First-principles data

monoclinic ZnZrNb2O8 (zinc zirconium niobium oxide) in P2, (11-1) surface by r2SCAN => γ_surf 0.95 J/m^2
orthorhombic SnO (tin monoxide) in Cmce, (001) surface by band alignment in G0W0 (on r²SCAN's bands) => IP (G0W0) 5.93 eV, depth of the G0W0 conduction band minimum below the vacuum level at the most stable surface 3.59 eV [measured: SnO (P4/nmm): ionisation energy = 4.65 eV (film, p-type, measured in air, photoelectron spectroscopy in air), electron affinity = 3.8 eV (printed film about 4 nm thick, UPS)]
hexagonal Zr5RuSb3 (zirconium ruthenium antimonide) in P63/mcm, (11-20) surface by r2SCAN => γ_surf 1.17 J/m^2
tetragonal ordered Cd0.5Zn0.5Te in I-42d, gap: HSE06, wavelength: 589, thickness: 500 by an independent-particle absorption spectrum (r²SCAN, shifted to HSE06's gap) => computed offset of the absorption edge above E_g 0.04 eV, refractive index at 589 nm 3.07, birefringence Δn at 589 nm 0.022
orthorhombic Ca2AuN (calcium gold nitride) in Cmcm, (001) surface by r2SCAN => work function 3.10 eV
monoclinic AlCd2CuS3Se in Cm by r2SCAN => magnetic moment 0.00 μ_B/atom
monoclinic MgZn2Te3 (magnesium zinc telluride) in Cc by r²SCAN+rVV10 => computed minimum direct band gap 2.17 eV
monoclinic Cu2GeS2Te in Cc by r²SCAN+rVV10 => average volume per atom 20.6 A^3/atom
MoTeSe in P-3m1 by the RPA on parting layers (on PBEsol's orbitals, with optB86b-vdW's spacing and relaxation) => RPA exfoliation energy 22.0 meV/Å^2
rhombohedral intermetallic Pd3Ag5(10-11) surface in R-3m by r2SCAN => γ_surf 1.11 J/m^2
rhombohedral YAgS2 (yttrium silver sulfide) in R3m by HSE06+D3 => heat of formation -1.53 eV atom⁻¹
orthorhombic Hf2Ta3Si4 (hafnium tantalum silicide) in Pnma by r2SCAN => bulk modulus K 195 GPa